Simulation summary

Calculations on grain boundary diffusion of Bi along the Σ5 (310)[001] symmetric tilt grain boundary in fcc Rh with PBEsol (remark: the same calculation in r2SCAN missed its lab check) yield a vacancy-mediated migration barrier of substitutional Bi on Rh sites along [001], as an Bi–vacancy pair of 1.82 eV and a vacancy-mediated migration barrier of substitutional Bi on Rh sites along [1-30], as an Bi–vacancy pair of 1.95 eV.
Calculations on the recoil ejection of SiCl2 from the surface of free-OH-terminated a-SiO$_{2}$, reconstructed, then dosed with HCl at 4.1 nm⁻² (kick along the outward normal to the group SiCl2 as a whole, which has 2 Si-O bonds to the surface and whose Si lies 1.29 Å below the highest atom, 1.45 nm² cell at 0 K) with r2SCAN+rVV10 on r2SCAN geometries (remark: not checked against measurements; a learned potential made the glass) yield an energy to remove a neutral SiCl$_{2}$ fragment to infinity without any relaxation of 10.45 eV.
Calculations on C substituting for O complexed with Y substituting for Al in alpha-alumina [#167] (charge +1, spin 1/2, about C1 symmetry, nucleus: Al with 5 O at 1.84 to 1.99 Å and 1 C at 1.98 Å, 1.98 Å from the atom with the most spin) with DD-PBE0 on HSE06 geometries (remark: a lower, rearranged state exists; the isotropic part lacks core polarization) yield an a$_{iso}$(²⁷Al) of -35.2 MHz and a ²⁷Al anisotropic hyperfine constant b (A∥ = a + 2b) of 0.68 MHz.
With rev-vdW-DF2//r2SCAN+rVV10, we obtain for the removal of one surface atom as Ru(g) on initially clean Ru(10-10) after adsorption of 2.2 Br atoms per nm² (0.92 nm² cell) (remark: not checked against measurements; an upper bound; its electronic state is in doubt; r2SCAN+rVV10's magnetism here may be an artefact) an energy cost of removal at the easiest site found, with any ligands abstracted from the surface of 8.35 eV.
With rev-vdW-DF2, we obtain for a single Fe adatom on Si(111) with one CH$_{3}$ on each top Si atom (unreacted with the surface) (remark: the same calculation in r2SCAN+rVV10 missed its lab check; may include a change of the surface itself; an atom lies within the surface) an adatom binding energy E$_{b}$, free-atom reference (positive = bound) of 3.34 eV.
With HSE06, we obtain for As_Si close to the SiO$_{2}$–Si$_{3}$N$_{4}$ interface (1.1 Å into the amorphous SiO2 from interface 2, at a site bonded to 1 N + 3 O) (remark: one site in one model; this method missed its lab check) a defect effective U parameter centered on charge state 0 of 0.23 eV.
Calculations on C on O's site next to Ca on Hf's site in monoclinic HfO2 [P21/c] (charge -1, spin 1/2, on the O site with 3 Hf at a mean 2.08 Å, about C1 symmetry, nucleus: Hf with 6 O at 2.03 to 2.28 Å and 1 C at 2.22 Å, 2.22 Å from the atom with the most spin) with PBEsol on HSE06 geometries (remark: the isotropic part lacks core polarization) yield an isotropic hyperfine coupling constant of ¹⁷⁷Hf of -14.6 MHz and a ¹⁷⁷Hf dipolar HFC A$_{dip}$ (A∥ = A$_{iso}$ + 2A_dip) of 1.45 MHz.
Calculations on the 54 Zn atoms in amorphous oxide of In and Zn in the atomic ratio 1:3 (defect-free, quenched sample 7) with r2SCAN with semicore states (remark: such values missed their lab check; a learned potential made the glass) yield a mean absolute C_Q(⁶⁷Zn) (all sites) of 19.5 MHz, an average absolute ⁶⁷Zn NQCC (C_Q) across the 45 sites bonded to 4 O atoms of 19.0 MHz and an average absolute ⁶⁷Zn NQCC (C_Q) across the 8 sites bonded to 5 O atoms of 19.5 MHz.
With RPBE on rescaled r2SCAN geometries, we obtain for a freestanding 0.85-nm-thick (01-12)-oriented thin film of trigonal Pt-Al compound Pt$_{2}$Al$_{3}$ [#164] (12 atomic layers) a g(E$_{F}$), electronic density of states per atom at the Fermi level of 0.393 states/(eV atom).
Calculations on an interstitial hydrogen impurity just beneath the (111) face of molybdenum (1.9 H atoms/nm², most stable site up to 2.15 Å deep) with rev-vdW-DF2 yield a wavenumber ν̃ of the lowest of three localised hydrogen vibrations in a static lattice of 971 cm⁻¹, a vibrational wavenumber of H in the frozen host (intermediate mode of three) of 1332 cm⁻¹ and a highest of three vibrational eigenfrequencies with only the H atom free to move of 1462 cm⁻¹.
With PBEsol on HSE06 geometries, we obtain for Be substituting for Si complexed with Ge substituting for Si in 4H-silicon carbide (4H polytype, charge -1, spin 1/2, on the hexagonal site of Si and the hexagonal site of Si, about C1 symmetry, nucleus: Si with 4 C at 1.85 to 1.90 Å, 1.85 Å from the atom with the most spin, mean of 2 alike) an atomic spin population (Voronoi partitioning) of 0.007 electrons.
With r2SCAN+rVV10, we obtain for polar orthorhombic (Pca21) HfO$_{2}$ with Ti on 6.25% of the cation sites ((001) film at +1% biaxial strain, one quasi-random Hf30Ti2O64 cell, uniform polarization reversal with oxygen crossing the cation planes, through Pbcm) a transition-state cell volume normalized per cation site of 32.36 Å^3 and a calculated E$_{g}$ (at the transition state) of 3.38 eV.
With PBEsol on r2SCAN+rVV10 geometries, we obtain for ferroelectric orthorhombic (Pca2_1) Hf$_{0.5}$Zr$_{0.5}$O$_{2}$(001) sandwiched between short-circuited Si-terminated CoSi$_{2}$(001) electrodes (8 cation planes thick, ordered alloy, fluorite-type CoSi2 strained to fit the film, abrupt single-domain model, polarization counted from cubic fluorite, with 1/2 H added for each outermost cation at its top interface, polarized away from the top interface) (remark: not checked against measurements; the electrode is strained by up to 5.1%; includes any change in the interface's reconstruction) an uncorrected ΔE$_{H}$ vs. stoichiometric interface and H$_{2}$ (0 K) of -0.48 eV per H added.
With r2SCAN ΔSCF on r2SCAN+rVV10 geometries, we obtain for a C atom (in C6H7; bonded to 3 C, and to Al of the surface) of reacted Pt(MeCp)Me3 (split into C3H9Pt (on Al) and C6H7 (on Al)) on bare Al(111) (coverage 0.91 per nm²) (remark: not checked against measurements; other products may be lower) an initial-state part of the C 1s shift (relative to C bonded to 3 C and Pt in gaseous Pt(MeCp)Me3, after adding the adsorbate-free surface's work function) of 0.41 eV.
With r2SCAN-D4/SMD//B3LYP-D4, we obtain for H$_{3}$O⁺-mediated Al–As bond hydrolysis in Al(OH)$_{2}$(H$_{2}$O)–AsH$_{2}$ (AlAs cluster model) in aqueous solution (3 further explicit waters, etchant at 1 mol/L, hydrolysis) (remark: this method missed its lab check; the metal has fewer neighbors than in many solids, so may react far more easily than its film; the metal may hold too few waters; ωB97M-V's barriers on metals are below measured ones) a free energy of activation ΔG$_{act}$ (25 °C, max. rise from reactants or any prior minimum) of 46.0 kJ/mol and a log10 of the pseudo-first-order Eyring rate constant per bond in s⁻¹ at 25 °C and 1 mol/L etchant of 4.7.
Calculations on a C atom (bonded to O and Co, and to Ir of the surface; one of 2 alike) of intact adsorbed dicobalt hexacarbonyl tert-butylacetylene on (2×2) phase of fcc-site O on Ir(111) at 1/4 ML coverage (coverage 0.98 per nm²) with r2SCAN ΔSCF on r2SCAN+rVV10 geometries (remark: its lab check passed, but had no case like this; at best metastable, as a reacted form is lower) yield a C 1s core-level binding energy relative to E$_{F}$ (calibrated against one experimental peak) of 285.69 eV.
With r2SCAN+rVV10//rev-vdW-DF2, we obtain for atomic N adsorbed on Si/Ti-terminated Ti5Si3(0001) (remark: the same calculation in rev-vdW-DF2 missed its lab check; run without spin, with rev-vdW-DF2's change with spin added; the program warned about an electronic state; an adsorbed atom has sunk below the surface) an E$_{f}$ (vs. NH$_{3}$(g), H$_{2}$(g)) of -3.49 eV.
With r2SCAN+rVV10, we obtain for Sn(NMe2)4 adsorbed on fluorinated anatase TiO2(101), with 5.2 terminal F and 5.2 bridging F per nm² (coverage 0.86 per nm², intact) (remark: not checked against measurements; the gap nearly closes, so it's sensitive to the cell and method; at best metastable, as a reacted form is lower in r2SCAN+rVV10) an adsorbate binding energy E$_{b}$ (more negative = stronger binding) of -1.30 eV.
Calculations on Al substituting for Zr complexed with an O-site vacancy in monoclinic zirconia (charge 0, spin 1/2, on the O site with 3 Zr at a mean 2.09 Å, about C1 symmetry, nucleus: Zr with 6 O at 2.04 to 2.29 Å, 3.45 Å from the atom with the most spin) with HSE06 (remark: not checked against measurements) yield a C$_{Q}$(⁹¹Zr) of -51.4 MHz and a nuclear quadrupole coupling asymmetry η of 0.65.
With HSE06 ΔSCF on r2SCAN+rVV10 geometries, we obtain for a surface N atom (bonded to 2 Si, and to Si of the adsorbate; 0.3 Å below the adsorbate-free surface's top heavy atom) beside reacted trisilylamine (split into H6NSi3 (on N and Si) and 3 × H (on Si)) on clean β-Si$_{3}$N$_{4}$(0001) surface (coverage 0.67 per nm²) (remark: its lab check passed, but had no case like this; the surface is metastable, as it has a lower form; other products may be lower) an E$_{B}$(N 1s) (adsorbate-free surface E$_{vac}$ = 0, calibrated to one experimental line) of 403.55 eV and a N 1s CLS relative to the substrate component of 0.89 eV.
With HSE06 ΔSCF on r2SCAN geometries, we obtain for a metal with a share of the trapped electrons at an O vacancy holding one H (charge -1; with two electrons trapped on metals) in amorphous multicomponent oxide with In, Ga and Zn cations in a mole ratio of 2:1:1 (remark: not checked against measurements; a learned potential made the glass; most sites may ionize in a larger cell; some sites aren't minima in HSE06; some sites include a lasting rearrangement of the glass; most sites are probably less stable than at charge +1) a 1σ scatter in ΔE$_{B}$(Ga 2p) over 21 sites where the atom is Ga of 0.26 eV, a 1σ scatter in ΔE$_{B}$(In 3d) over 33 sites where the atom is In of 0.22 eV and a 1σ scatter in ΔE$_{B}$(Zn 2p) over 5 sites where the atom is Zn of 0.29 eV.
Calculations on N on Te's site in BiSbTe3 [P2/m] (an ordered alloy, on the 2n site with 1 Sb + 2 Bi neighbours at a mean 3.04 Å) with r2SCAN+rVV10 with HSE06 band edges + a hydrogenic model with r2SCAN's band mass (remark: an unsure finite-size correction; spin-orbit coupling matters here, and is left out; this method missed its lab check) yield a (0/-1) level relative to the valence band maximum of 0.00 eV and a (0/-1) level's depth below the conduction band minimum of 0.60 eV.
Calculations on Hf(NMe2)4 adsorbed on bare Ni(100) (coverage 1.04 per nm², intact) with rev-vdW-DF2 (remark: the same calculation in r2SCAN+rVV10 missed its lab check) yield an adsorbate binding energy E$_{b}$ (more negative = stronger binding) of -2.87 eV.
With HISS, we obtain for interstitial H in amorphous In2O3 (in cells of 150 atoms) (Fermi level at the conduction band minimum, against ½H2) (remark: a learned potential made the glass; not checked against measurements) a sample-to-sample standard deviation of E$_{form}$ at the most favourable site, charge state +1 of 0.13 eV and a standard deviation among samples of the energy of formation at the energetically most favourable site for charge -1, considering only hydridic H at charge -1 of 0.26 eV.
With rev-vdW-DF2, we obtain for an ordered monolayer of the amine C18H39N (R-NH2 → RNH2*, R = octadecyl) on bare Ta(110) (4.35 molecules per nm², 1 per cell) (remark: this kind of calculation missed its lab check; such changes were mostly too negative) a Φ$_{coated}$ − Φ$_{uncoated}$ of -2.78 eV.
With r²SCAN, we obtain for a substitutional Bi atom complexed with interstitial F in diamond-cubic germanium (at the measured lattice, charge 0, C3v symmetry, local vibrational mode: the only one, mainly a stretch of Ge-F) (remark: the cell may be too small; may depend on the cell's size and k-points) a vibrational frequency in the harmonic approximation of 363 cm⁻¹.
With HSE06 on r2SCAN geometries, we obtain for an excess W atom dissolved in methylated organosilicate (SiCOH), one –CH3 per Si (charge +2, Fermi level at mid-gap, mean over cells' lowest sites) (remark: not checked against measurements; the glass is a bond-switching model) a solution energy with a gas-phase W atom as reference of -0.27 eV.
With LAK on r2SCAN geometries, we obtain for an O atom (bonded to 4 Zn; 3.67 Å from the defect) at interstitial H (charge -1; as H on metal; nearest metals Zn at 1.6 Å, Zn at 1.8 Å, Zn at 3.1 Å, Zn at 3.2 Å and Ga at 3.3 Å) in amorphous oxide of Ga and Zn in the atomic ratio 1:5 (remark: such values missed their lab check; a learned potential made the glass; usually not the lowest form at this charge) a ¹⁷O C_Q of 2.02 MHz.
Calculations on Cl-covered AlN(10-10) at a coverage of 8.6 Cl atoms/nm², starting from the clean surface (0.93 nm² cell) with r2SCAN+rVV10 (remark: a rebuilt layer, which a real surface needn't reach) yield a total number of ruptured back bonds in the cell of 7.
With RPBE, we obtain for an isolated Mg atom adsorbed at the B-type ledge of Pd(111) (triangular microfacet geometry) (remark: the slab's magnetism may be an artefact) an E(step foot) − E(terrace) of -0.666 eV.
Calculations on the aqueous oxidation of the Si-Si bond of SiH2(NH2)-SiH3 (a cluster model of silicon-rich nitride) by HO2⁻ (3 further explicit waters, etchant at 1 mol/L, multistep oxidation) with ωB97M-V/SMD//B3LYP-D4 (remark: this method missed its lab check) yield an electronic energy of the reactant complex relative to the isolated reactants of -32.4 kJ/mol, an electronic energy of the first transition state (Si-O bond formation) relative to the separated reactants of -27.5 kJ/mol, an electronic energy of the first intermediate relative to the separated reactants (with the bond whole) of -44.3 kJ/mol, an electronic energy of the second transition state relative to the separated reactants (Si-O forms and Si-O breaks) of -21.0 kJ/mol, an electronic energy of the adduct intermediate IM2 with respect to the separated reactants of -62.6 kJ/mol and an electronic energy of the third transition state relative to the separated reactants (Si-O forms, Si-Si breaks and O-O breaks) of -25.1 kJ/mol.
Calculations on solid Fe(C7H5Cl2)(C5H5) (C7H5Cl2 has SMILES ClC(Cl)=C[c-]1cccc1) (molecular crystal, space group P21/c, 4 formula units per primitive cell) with rev-vdW-DF2 (remark: this method missed its lab check on differences between like compounds; this functional's sublimation energies depend on the pseudopotentials) yield an E$_{sub}$ (no ZPE or thermal corrections) of 106.3 kJ/mol, a latent heat of sublimation at 298 K of 101.2 kJ/mol, an intermolecular cohesive energy (molecules fixed in their crystal conformation) of 108.1 kJ/mol and an energy of the gas-phase optimised molecule relative to the isolated molecule in its crystal conformation of -1.7 kJ/mol.